First-principles data

With r²SCAN, we obtain for an In atom (with a share of the trapped electrons; neighbours O at 2.04, 2.17 and 2.20 Å; nearest metal Ga at 2.85 Å; 1.79 Å from the defect) at an O vacancy (charge 0; the missing O was bonded to 1 In, 1 Ga and 1 Zn; nearest metals Ga at 1.7 Å, In at 1.8 Å, Zn at 1.9 Å, Ga at 3.7 Å and In at 4.0 Å) in non-crystalline In–Ga–Zn oxide with [In]:[Ga]:[Zn] = 1:2:1 (remark: a learned potential made the glass) an excess s-electron population in the atomic sphere over that of the same atom in the absence of the defect of 0.13.